Calculated properties

When the reactant complex (RC) for YCl3 + HN(CH3)2 → Y(N(CH3)2)Cl2 + HCl (protolysis, gas phase) (2S+1 = 1) is calculated with r2SCAN-D4//ωB97X-D3(BJ) (remark: not checked against measurements), the enthalpy relative to the separated reactants at 298 K is -160.9 kJ mol⁻¹.
We ran r2SCAN+rVV10 on the removal of one surface atom as SiBr4(g) on TiSi2(C54)(001), rearranged from the bare surface, at 11.5 adsorbed Br per nm² (surface unit cell of 1.57 nm²) (remark: not checked against measurements; a rebuilt layer, which a real surface needn't reach; an upper bound) and found that its E_removal (easiest site found, any ligands from the surface) is 1.35 eV.
When one impact of a neutral 25 eV Br atom on clean Si(100) surface with the p(2×2) buckled-dimer reconstruction (normal incidence, impact line 1.79 Å from a top Si atom and 0.84 Å from another Si atom 1.4 Å below the top, slab at 0 K, at peak force on the projectile) is calculated with r2SCAN molecular dynamics (remark: one trajectory, not a mean), the force on the incident particle is 14.9 eV/Å, the separation between the projectile and its nearest Si neighbour is 1.87 angstrom, the instantaneous penetration depth of the projectile from the topmost host atom (negative above it) is -0.54 angstrom and the instantaneous projectile kinetic energy is 21.76 eV.
When gaseous PdO(OH) (name: hydroxooxopalladium) is calculated with binary-encounter-Bethe (BEB) theory on G0W0 levels//ωB97X-D3(BJ) (remark: not checked against measurements), the ⟨σ_ion v⟩ for Maxwellian electrons at kT_e = 2 eV is 1.8e-16 m³/s, the ⟨σ_ion v⟩ for Maxwellian electrons at kT_e = 3 eV is 1.6e-15 m³/s, the ⟨σ_ion v⟩ for Maxwellian electrons at kT_e = 5 eV is 1.1e-14 m³/s and the ⟨σ_ion v⟩ for Maxwellian electrons at kT_e = 10 eV is 6e-14 m³/s.
When Nb_Al in CoAl(110) (Al/Co-terminated, site depth 2.1 Å) is calculated with rev-vdW-DF2, the Nb height above the topmost atoms of the clean surface is -2.01 angstrom, the deviation of the niobium atom from the regular lattice position is 0.11 angstrom, the distance from the niobium atom to its nearest cobalt neighbor is 2.39 angstrom, the distance from the niobium atom to its nearest aluminum neighbor is 2.87 angstrom, the net Bader charge of Nb is 0.94 e and the largest atomic displacement in the host lattice is 0.10 angstrom.
When the reaction Rh(acac)(cod)* → Rh(acac)* + cod* on Rh(211) precovered with 5.6 Al per nm² (1.78 nm² cell, acac: acetylacetonate, cod: 1,5-cyclooctadiene) is calculated with harmonic transition-state theory on optB88-vdW//rev-vdW-DF2 (remark: the same calculation in rev-vdW-DF2 missed its lab check on clean surfaces' barriers; it may split as it lands; may be too fast, as any rise to the separated fragments isn't counted), the log10 k_f(200 °C) in s⁻¹ is 4.4, the log10 k_f(300 °C) in s⁻¹ is 6.1 and the log10 k_f(400 °C) in s⁻¹ is 7.2.
We ran r2SCAN on an additional O atom in a-Ni50Zr50 (in one cell, at the highest saddle of the easiest endless path, with nearby atoms Ni 1.99, Zr 2.08, Zr 2.21, Zr 2.46, Zr 2.50 Å away, without zero-point energy) (remark: not checked against measurements; a site's energy may be too low, if the glass itself settled; a most stable site has a host atom moved to another place, and a lower one may have been missed; for H in metallic glasses such barriers are mostly above the measured ones; a learned potential made the glass) and found that its diffusion barrier is 1.72 eV.
We ran ωB97M-V//ωB97X-D3(BJ) on the gas-phase ligand exchange Ta((CH3)3CN)(N(CH3)2)3 + SiH2Cl2 → Ta((CH3)3CN)(N(CH3)2)2Cl + SiH2ClN(CH3)2 (remark: not checked against measurements) and found that its reaction enthalpy ΔH_r (298 K) is -71.4 kJ mol⁻¹, its reaction Gibbs energy Δ_rG at 100 °C and 1 bar is -76.5 kJ mol⁻¹, its reaction Gibbs energy Δ_rG at 200 °C and 1 bar is -77.6 kJ mol⁻¹, its reaction Gibbs energy Δ_rG at 300 °C and 1 bar is -78.7 kJ mol⁻¹ and its reaction Gibbs energy Δ_rG at 400 °C and 1 bar is -79.7 kJ mol⁻¹.